Computed values

Task: estimate the r²SCAN+rVV10 result for Aea2 Si2CN4(100) on P63/mmc Co(10-11), which rearranged (remark: an idealized interface; this method failed its lab check).
Answer: high-frequency (clamped-ion) inverse interface capacitance -3.3 m²/F and EOT adder in the frozen-ion approximation -1.1 Å

Task: estimate the r²SCAN+rVV10 result for P4/nmm LaOF(101) on Fm-3m Ir(111) (remark: an idealized interface; this method failed its lab check).
Answer: high-frequency (clamped-ion) inverse interface capacitance -1.0 m²/F and EOT adder in the frozen-ion approximation -0.3 Å